Calculated properties

Crystal & Method & Remark & Result \\
\hline
Mo (110)/tetragonal ZrO2 (001) stack, lattice match 3 & r2SCAN+rVV10 & this method failed a lab check: work of separation & work of separation 2.24 J/m² \\
cubic ZnS (110)/PbTe (100) stack, lattice match 2 & r2SCAN+rVV10 & - & work of separation 0.297 J/m²; shortest distance across 2.74 Å; interface dipole 0.519 eV \\
Fm-3m Rh(111) on P21/c MoO2(10-1) & r2SCAN+rVV10 & - & work of separation 2.32 J/m²; shortest distance across 1.98 Å; contact potential 0.285 eV \\
Ta (110)/anti-rutile-type Ti2N (101) interface & r2SCAN+rVV10 & - & work of separation 3.79 J/m²; work of adhesion (at most twice the metal's surface energy) 3.79 J/m²; contact angle 71.0 degrees; spacing 1.88 Å \\
HgF2 (110)/perovskite CaSnO3 (100) stack & r2SCAN+rVV10 & - & work of separation 2.04 J/m²; shortest distance across 2.02 Å; interface dipole -1.54 eV \\
V (110)/Ti-terminated 211 MAX-type Ti2AlN (0001) interface & r2SCAN+rVV10 & - & work of separation 5.04 J/m²; work of adhesion (at most twice the metal's surface energy) 5.04 J/m²; contact angle 43.7 degrees; spacing 2.33 Å \\
Fm-3m NaBr(110) on I-42d CdSiAs2(101) & r2SCAN+rVV10 & - & work of separation 0.400 J/m²; shortest distance across 2.75 Å; interface dipole -0.388 eV \\
WSe2 (0001)/MoSe2 (0001) stack, lattice match 2 & r2SCAN+rVV10 & - & work of separation 0.319 J/m²; shortest distance across 3.51 Å; interface dipole -0.0289 eV \\
LiF (100)/Sc2O3 (110) stack & r2SCAN+rVV10 & - & work of separation 0.768 J/m²; shortest distance across 1.91 Å; interface dipole -0.164 eV \\
P-3m1 TiSe2(0001) on P63/mmc Ho(0001), fit 2 & r2SCAN+rVV10 & - & work of separation 2.43 J/m²; shortest distance across 2.71 Å; contact potential 2.22 eV \\
F-43m ZnSe(110) on I-42m Ag2ZnSnS4(103), fit 3 & r2SCAN+rVV10 & - & work of separation 0.574 J/m²; shortest distance across 2.32 Å; interface dipole -0.102 eV \\
NbP (101)/CaSe (100) stack, lattice match 2 & r2SCAN+rVV10 & this method failed a lab check: work of separation & work of separation 0.679 J/m² \\
CdCl2 (0001)/SnSe2 (0001) stack & r2SCAN+rVV10 & - & work of separation 0.232 J/m²; shortest distance across 3.79 Å; interface dipole -0.0409 eV \\
Fm-3m NaCl(110) on Cmcm BaPdS2(010), fit 2 & r2SCAN+rVV10 & - & work of separation 0.688 J/m²; shortest distance across 2.80 Å; interface dipole 0.745 eV \\
Ta (100)/ZrN (100) stack & r2SCAN+rVV10 & - & work of separation 4.87 J/m²; shortest distance across 2.16 Å; contact potential 1.95 eV \\
SrTiO3 (100)/SrMoO4 (001) stack & r2SCAN+rVV10 & - & work of separation 1.20 J/m²; shortest distance across 2.20 Å; interface dipole 0.925 eV \\
Mg (0001)/rutile-type MgF2 (101) interface & r2SCAN+rVV10 & this method failed a lab check: a work of adhesion's change between two substrates & work of separation 0.540 J/m²; work of adhesion (at most twice the metal's surface energy) 0.542 J/m²; contact angle 101 degrees \\
Fe (110)/rutile-type MgF2 (101) interface & r2SCAN+rVV10 & this method failed a lab check: a work of adhesion's change between two substrates & work of separation 0.790 J/m²; work of adhesion (at most twice the metal's surface energy) 0.790 J/m²; contact angle 136 degrees \\
P-3m1 MgI2(0001) on P-3m1 HfS2(0001) & r2SCAN+rVV10 & - & work of separation 0.202 J/m²; shortest distance across 3.70 Å; interface dipole -0.110 eV \\
In (110)/ScTaO4 (110) stack, lattice match 2 & r2SCAN+rVV10 & this method failed a lab check: work of separation & work of separation 0.412 J/m² \\
Co2FeAl (110)/ZnAl2O4 (110) stack & r2SCAN+rVV10 & this method failed a lab check: work of separation & work of separation 1.38 J/m² \\
4H SiC (11-20)/AlGa3N4 (010) [wurtzite (11-20)] stack & r2SCAN+rVV10 & - & work of separation 4.45 J/m²; shortest distance across 1.79 Å; interface dipole 1.23 eV \\
Pnma MoO3(100) on Pm-3m CsPbBr3(100) & r2SCAN+rVV10 & - & work of separation 0.290 J/m²; shortest distance across 3.07 Å; interface dipole 2.46 eV \\
Ag (100)/LuPO4 (110) stack & r2SCAN+rVV10 & this method failed a lab check: work of separation & work of separation 0.558 J/m² \\